Within ωB97M-V//ωB97X-D3(BJ), gaseous Zr(NEtMe) (name: (ethylmethylamido)zirconium) (remark: a ground state's spin is unsure) is found to have a spin degeneracy of the electronic ground state of 2.
gaseous GaI2⁺ (cation of: gallium diiodide) was studied in ωB97M-V//ωB97X-D3(BJ), where its spin degeneracy of the electronic ground state equals 1.
Within ωB97M-V//PBE0-D3(BJ), gaseous NiHBr (remark: the program warned about an electronic state) is found to have a ground-spin-state multiplicity of 3.
gaseous NbI3 was studied in ωB97M-V//PBE0-D3(BJ), where its ground-spin-state multiplicity equals 3.
gaseous RuF3(OH) (name: trifluoro(hydroxo)ruthenium) was studied in ωB97M-V//ωB97X-D3(BJ) (remark: a ground state's spin is unsure), where its spin degeneracy of the electronic ground state equals 5.
gaseous ZrCl2(NEtMe)⁻ (anion of: dichloro(ethylmethylamido)zirconium) was studied in ωB97M-V//ωB97X-D3(BJ), where its spin degeneracy of the electronic ground state equals 1.
Within ωB97M-V//ωB97X-D3(BJ), gaseous Zr(NMe2)2(OH)⁻ (anion of: bis(dimethylamido)(hydroxo)zirconium) is found to have a spin degeneracy of the electronic ground state of 1.
Within ωB97M-V//ωB97X-D3(BJ), gaseous B(vinyl) (name: vinylboron) is found to have a spin degeneracy of the electronic ground state of 1.
Within ωB97M-V//ωB97X-D3(BJ), gaseous Al(CH3CH(CH2)O)(CH3)2 is found to have a ground-state spin degeneracy 2S+1 of 2.
gaseous MoO2(NEtMe)⁻ (anion of: (ethylmethylamido)dioxomolybdenum) was studied in ωB97M-V//ωB97X-D3(BJ), where its spin degeneracy of the electronic ground state equals 1.
Within ωB97M-V//ωB97X-D3(BJ), gaseous Re(NMe2)⁻ (anion of: (dimethylamido)rhenium) is found to have a spin degeneracy of the electronic ground state of 6.
Within ωB97M-V//ωB97X-D3(BJ), gaseous RuMe4 (name: tetramethylruthenium) is found to have a spin degeneracy of the electronic ground state of 1.
gaseous Cu(hfac)2 (hfac: hexafluoroacetylacetonate) was studied in ωB97M-V//PBE0-D3(BJ), where its spin multiplicity of the most stable electronic state equals 2.
Within ωB97M-V//ωB97X-D3(BJ), gaseous InMe(OH2) (name: aqua(methyl)indium) is found to have a spin degeneracy of the electronic ground state of 1.
gaseous Ta(NtBu)(NEtMe) (name: (tert-butylimido)(ethylmethylamido)tantalum) was studied in ωB97M-V//ωB97X-D3(BJ), where its spin degeneracy of the electronic ground state equals 1.